Calculated properties

DFT-HSE06 predicts that the neutral Te vacancy (site 2 of 2) in Y8As3Te4Se (R-3m) (pure-element reservoirs, 32-atom supercell) (remark: doubtful: it includes the strain energy of another functional's geometry) has a formation enthalpy of 3.9 eV.
PET-OMAD-S (machine-learned potential) gives substitutional W on the Nb site in Zr3NbC2N2 (R-3m) (substitution level 1/4) a substitution energy of 1.4 eV.
DFT-r2SCAN predicts that TaTiSi (P4/mbm) has an elastic stiffness c33 of 349.3 GPa, an elastic stiffness c44 of 158.7 GPa, a Poisson's ratio νH in the Hill approximation of 0.213, a polycrystalline longitudinal sound velocity of 6.353 km s⁻¹, an isotropic aggregate VS of 3.835 km s⁻¹ and a Debye temperature from elastic constants of 504.5 K.
DFT-r2SCAN gives Ge3SiO8 (P2/m) a mean electronic dielectric constant ε∞ of 3.797 and a n∞ (orientational average) of 1.949.
r²SCAN+D3(BJ) predicts that the neutral S vacancy in Y2SSe2 (Cmcm) (pure-element reservoirs, 30-atom supercell) has a formation enthalpy of 4.9 eV.
DFT-PBEsol predicts that a thin film exposing the (100) face of NbPd (approximately 9 Å thick, indexed in the unit cell of the ordered structure) has a density of states within about 0.2 eV of the Fermi energy of 1.037 states/eV per atom.
DFT-PBEsol predicts that substitutional Mn on the vanadium site in B2 VRu (Pm-3m) (substitution level 1/16) has a substitution energy of 0.0 eV.
PET-OMat-S (machine-learned potential) gives AgInSe2 (P3m1) a lowest ω_opt(Γ) (< 0 if imaginary) of 32.44 cm^-1.
DFT-HSE06 predicts that Mg2CdHg5Se2Te6 (P1) (remark: doubtful: it includes the strain energy of another functional's geometry) has a ΔH_mix relative to MgCd3SeTe3 (Cm) and MgHg3SeTe3 (Cm) of -2.102 meV per atom.
DFT-HSE06 predicts that the (11-20) facet of CdGaSbTe (R3m) (thickness t = 4.4 Å) has an electron affinity of 3.3 eV.
DFT-PBEsol predicts that the neutral Cu vacancy in CaCu2Zn3 (P6/mmm) (pure-element reservoirs, 36-atom supercell) has a formation enthalpy of 0.8 eV.
MACE-MPA-0 (machine-learned potential) gives Mg3Y3IrPt2 (P-62m) a lowest ω_opt(Γ) (< 0 if imaginary) of 67.62 cm^-1.
DFT-PBEsol gives substitutional O on the S site in MgCdZn2S4 (I-42m) (substitution level 1/20) a calculated largest energy gap near the Fermi level of 1.750 eV and a calculated HOMO-LUMO energy gap ΔEHL of 1.750 eV.
HSE12s gives a thin film exposing the (110) face of CaSc4Pd5 (film thickness ~9 Å, plane indexed on the ordered lattice, La replacing the outermost Ca atoms) a work function φ of 3.3 eV.
DFT-r2SCAN predicts that a (100) film of BaNi2Si (about 10 Å thick, with Ca for the outermost Ba) has a work function φ of 3.6 eV.
DFT-HSE06 gives neutral interstitial F in Rb2KAs (P63/mmc) (pure-element reservoirs, 32-atom supercell) (remark: doubtful: it includes the strain energy of another functional's geometry) a formation enthalpy of -4.3 eV.